First-principles data

Compound; System; Theory; Remark; Result
amorphous indium-zinc oxide (1:5 In:Zn); "O atom (neighbours Zn at 1.94 Å (which has 3 O), Zn at 2.00 Å (4 O), Zn at 2.00 Å (4 O), Zn at 2.09 Å (4 O); 2.35 Å from the defect) at an O vacancy (charge +2; the missing O was bonded to 4 Zn; nearest metals Zn at 2.0 Å, Zn at 2.4 Å, Zn at 2.4 Å, Zn at 2.5 Å and Zn at 3.2 Å), 1 eV broadening, energy scale calibrated to ZnO's measured peak"; r2SCAN with half a core hole; "such values missed their lab check; a learned potential made the glass; includes a lasting rearrangement of the glass"; "O K-edge onset energy (σ = 0.25 Mb) 531.55 eV; centroid energy of the O K-edge absorption spectrum between 528 and 548 eV 538.68 eV; energy position of peak 1 of 3 in the O K-edge X-ray absorption near-edge structure 534.9 eV; E_peak (O K-edge XAS, 2nd of 3 peaks) 537.7 eV; O K-edge XAS peak energy E_peak (3rd of 3) 544.9 eV"
amorphous InGaZnO4 of low density (5.24 g/cm³); "O atom (of a hydroxyl; neighbours Ga at 1.94 Å (which has 4 O), Zn at 2.11 Å (4 O), In at 2.24 Å (6 O); H at 0.974 Å; 0.97 Å from the defect) at interstitial H (charge +1; as a hydroxyl; nearest metals Ga at 2.3 Å, Zn at 2.6 Å, In at 2.6 Å, Zn at 3.1 Å and Zn at 3.4 Å), 1 eV broadening, energy scale calibrated to ZnO's measured peak"; LAK with a full core hole on r2SCAN geometries; "such values missed their lab check; a learned potential made the glass"; "O K-edge onset energy (σ = 0.25 Mb) 534.27 eV; centroid energy of the O K-edge absorption spectrum between 528 and 548 eV 539.47 eV; energy position of peak 1 of 3 in the O K-edge X-ray absorption near-edge structure 536.2 eV; E_peak (O K-edge XAS, 2nd of 3 peaks) 540.1 eV; O K-edge XAS peak energy E_peak (3rd of 3) 542.5 eV"
amorphous indium-gallium oxide (1:2 In:Ga); "O atom (neighbours Ga at 1.91 Å (which has 5 O), Ga at 1.93 Å (4 O), In at 2.21 Å (6 O), In at 2.35 Å (5 O); 2.06 Å from the defect) at an O vacancy (charge +2; the missing O was bonded to 1 In and 2 Ga; nearest metals In at 1.9 Å, Ga at 2.0 Å, Ga at 2.1 Å, In at 3.3 Å and In at 3.4 Å), 1 eV broadening, energy scale calibrated to ZnO's measured peak"; r2SCAN with a full core hole; "such values missed their lab check; a learned potential made the glass; includes a lasting rearrangement of the glass"; "O K-edge onset energy (σ = 0.25 Mb) 532.57 eV; centroid energy of the O K-edge absorption spectrum between 528 and 548 eV 538.58 eV; energy position of peak 1 of 2 in the O K-edge X-ray absorption near-edge structure 534.6 eV; E_peak (O K-edge XAS, 2nd of 2 peaks) 536.8 eV"
amorphous gallium-zinc oxide (1:1 Ga:Zn); O atom (neighbours Ga at 1.82 Å (which has 4 O), Zn at 1.89 Å (4 O), Zn at 1.96 Å (4 O)), defect-free, quenched sample 4, 1 eV broadening, energy scale calibrated to ZnO's measured peak; r2SCAN with a full core hole; "such values missed their lab check; a learned potential made the glass"; "O K-edge onset energy (σ = 0.25 Mb) 532.39 eV; centroid energy of the O K-edge absorption spectrum between 528 and 548 eV 538.64 eV; energy position of peak 1 of 4 in the O K-edge X-ray absorption near-edge structure 534.0 eV; E_peak (O K-edge XAS, 2nd of 4 peaks) 537.5 eV; O K-edge XAS peak energy E_peak (3rd of 4) 541.2 eV; X-ray absorption peak energy Ep (O K edge, 4th of 4 peaks) 544.4 eV"